First-principles data

Task: estimate the r2SCAN meta-GGA result for BiGaO4 (Cmmm, orthorhombic).
Answer: Bi 6s partial density of states at the Fermi level per eV per Bi atom 0.001, Bi 6p partial density of states at the Fermi level per eV per Bi atom 0.00, Ga 4s partial density of states at the Fermi level per eV per Ga atom 0.00, Ga 4p partial density of states at the Fermi level per eV per Ga atom 0.00 and O 2p partial density of states at the Fermi level per eV per O atom 0.012

Task: estimate the r²SCAN+rVV10 result for RbTlMgBr6 (P312).
Answer: centre of gravity of the occupied Br 4p states with respect to the top of the valence band -1.07 eV

Task: estimate the r2SCAN meta-GGA result for Ir12In2Si7 (P-6, hexagonal).
Answer: Si 3p electron count per atom (filled states) 2.7 and occupied Si 3p band center relative to the Fermi level -5.08 eV

Task: estimate the r2SCAN meta-GGA result for KNa3H4 (I4/mmm).
Answer: ΔHf -0.25 eV/atom